Calculated properties

PBEsol predicts that CuAl2Se4 (I-42m) has a calculated energy band gap of 0.00 eV.

r2SCAN+rVV10+SOC gives GeSeTe (C2/m) (remark: doubtful: it includes the strain energy of another functional's geometry) a formation energy from the elements of -0.06 eV per atom.

HSE06+D3(BJ) gives Y2In2Se5S (Cm) (-1.5% uniaxial strain along [001]) an average volume per atom of 26.8 Å^3/atom.

r2SCAN predicts that HfZrSi (P63/mmc) has an average volume per atom of 18.5 Å^3/atom.

SCAN+rVV10 predicts that hexagonal LiIO3 ((0001)-plane biaxial strain: -0.8%) has an E_strained − E_unstrained of 0.963 meV per atom and an average in-plane normal stress (+ tensile, − compressive) of -1.186 GPa.

PBEsol predicts that Ca5AsP7 (Cm) has a direction-averaged hole mass mh (harmonic mean) of 0.563 m_0, a G_VRH of 39.04 GPa, a VRH Young's modulus of 95.03 GPa, a highest Γ-point phonon frequency of the simulation cell of 461.8 cm-1, a mixing energy relative to Ca5P8 and Ca5As8 in the C2/m structure of -2.553 meV per atom and a Hill-averaged Poisson ratio of 0.217.

TM gives BaSr2ZnSi2O8 (P-3m1) ((11-20)-plane biaxial strain: -2.25%) an E_strained − E_unstrained of 11.69 meV per atom and an average in-plane normal stress (+ tensile, − compressive) of -6.097 GPa.

HSE06 predicts that CdAg2TiS4 (I-4) has an average volume per atom of 23.6 Å^3/atom.

HSE06 gives MgLa3O (Pm-3m) (remark: doubtful) a DOS within ~0.2 eV of EF of 0.540 states/eV per atom.

r2SCAN gives W2CoNi (Pmm2) a formation energy from the elements of 0.14 eV per atom.

PET-OMAD-S (machine-learned potential) predicts that HfW (Fd-3m) has an average volume per atom of 17.7 Å^3/atom.

PBEsol predicts that BaLaNi2Bi2 (P-3m1) has a DOS within ~0.2 eV of EF of 0.850 states/eV per atom.